With hybrid DFT (HSE06), we obtain for Pb_In in indium phosphide (InP) (remark: a lower state may be missing; a further charge may be stable; this method missed its lab check) a maximum stable charge state, q_max of 1 e and a lowest stable charge state of 0.00 e. Calculations on aqueous-phase [VO₂Cl₂]− (four-coordinate tetrahedral, total spin 0) with ωB97M-V/SMD//B3LYP-D4 with no outer waters yield a V partial atomic charge (IAO) of 1.22 e, a mean IAO charge of the coordinated chlorine atoms of -0.49 e and an avg. O(oxo) IAO charge of -0.62 e. With ωB97M-V/SMD//B3LYP-D4 with 12 explicit outer waters and a learned potential's vibrations, we obtain for the aqueous conversion of [Zn(SO4)(OH)(H2O)4]⁻ (octahedral, singlet, ligand bound by 1 sulfuryl O) to [Zn(SO4)(OH)(H2O)3]⁻ (trigonal bipyramidal, singlet, ligand bound by 1 sulfuryl O) (balanced by liquid water; ligand, in any protonation state: sulfate) (remark: not checked against measurements; unsure by about 10 kJ/mol) a standard Gibbs energy difference (products − reactants) at 25 °C of 10.0 kJ/mol. Calculations on decomposition of adsorbed Ru(PF₂)(PF₃)₂ to adsorbed Ru(PF₃)₂ and adsorbed PF₂ on the Ru(0001) surface with harmonic transition-state theory on optB88-vdW//rev-vdW-DF2 (remark: the same calculation in rev-vdW-DF2 missed its lab check on barriers) yield a base-10 logarithm of the forward reaction rate constant in s⁻¹ at 200 °C of 5.1, a base-10 logarithm of the forward reaction rate constant in s⁻¹ at 300 °C of 6.3, a base-10 logarithm of the forward reaction rate constant in s⁻¹ at 400 °C of 7.2 and a lg(k_rev/s⁻¹) at 300 °C, site-normalised, unit coverages of 8.7. Calculations on graphite (carbon) (P6₃/mmc, hexagonal) with RPBE yield a relaxed volume difference with respect to the rev-vdW-DF2 value of 48.3 %. With LAK on r2SCAN geometries, we obtain for a Ga atom (bonded to 4 O; 3.86 Å from the defect) at an O vacancy holding one H (charge -1; as H on metal; the missing O was bonded to 1 In and 2 Ga; nearest metals Ga at 1.8 Å, Ga at 1.8 Å, In at 2.1 Å, Ga at 3.6 Å and Ga at 3.6 Å) in amorphous phase of In-Ga-Zn-O with 2:3:1 cation stoichiometry (remark: such values missed their lab check; a learned potential made the glass; it may ionize in a larger cell; metals trap two of the electrons, and in HSE06 such forms are almost never as stable as charge +1) a ⁷¹Ga quadrupolar coupling constant C_Q of -26.2 MHz. Calculations on a nearest-neighbor V_O–Al_Hf pair in monoclinic hafnium oxide (charge -1, on the O site with 4 Hf at 2.14 to 2.25 Å, atom: Al with 5 O at 1.85 to 2.05 Å, part of the defect) with PBEsol ΔSCF on r2SCAN geometries (remark: such values missed their lab check, which had only other elements) yield an Al 2p XPS chemical shift vs. Al on the Hf site (q = -1) of -0.29 eV. With r2SCAN on r2SCAN+rVV10 geometries, we obtain for a surface Zr atom (bonded to 6 O, and to O of the adsorbate; 1.3 Å below the adsorbate-free surface's top heavy atom) beside intact adsorbed MeOH on bare monoclinic ZrO2(-111) (coverage 0.75 per nm²) a Bader effective charge of zirconium in the ground state of 2.66 e and a Bader charge on Zr in the core-hole state, including the charge of the hole of 2.70 e.